With PET-OMAD-S (machine-learned potential), we obtain for Mo3WRu10Cu2 (Imm2) a bulk modulus of 285 GPa.
With GGA-PBEsol, we obtain for CrTiZrN3 (I4mm, #107) a density of states within about 0.2 eV of the Fermi level of 0.372 states/eV per atom, a spin polarisation near the Fermi level of -1.05 %, a shear modulus (Hill average) of 152.1 GPa, a Young's modulus (Hill average) of 380.2 GPa, an elastic constant C11 of 468.6 GPa and an elastic constant C12 of 174.4 GPa.
Calculations on Li4BaBi2 (R-3m, #166) with PET-OMat-S (machine-learned potential) (remark: without LO-TO splitting) yield a highest zone-center phonon frequency of 339 cm⁻¹.
Calculations on BaCaMn2O5 (P4/mmm, #123) with HSE (remark: not the ground state) yield a net magnetic moment of 0.89 μB per atom.
With GGA-PBEsol, we obtain for a (110) film of Ba2AuP (about 8 Å thick (on the ordered crystal's own axes)) a lattice constant a of 5.470 Å, a lattice constant b of 7.736 Å and a mean distance to the nearest neighbour of 3.277 Å.
Calculations on the (010) surface of Sc4CP2 (Pbam) (15.5 Å film) with HSE yield a work function of 2.70 eV.
With HSE, we obtain for Sc6GeTe3S2 (C2) a calculated band gap of 0.00 eV.
With r2SCAN+rVV10, we obtain for a (11-20) slab of InAl2NAs2 (P3m1, #156) (7.7 Å film) an ionization potential of 5.56 eV.